| formula | space group | theory | beryllium K-edge XANES linear dichroic signal [Mb] | E_CBM − E_peak for the first Be K-edge XANES peak (BSE) [eV] |
|---|---|---|---|---|
| cubic Li2BeH4 | Fd-3m, cubic | BSE on r2SCAN | 0.000 | 1.4 |